Simulation summary

platinum cobaltate in #166
functional: r²SCAN
remark: not checked against measurements
electron-phonon coupling strength λ: 0.0668
λtr (∥ a): 0.0732
c-axis transport electron–phonon coupling constant: 0.0689
ωln (log-averaged phonon frequency): 16.3 meV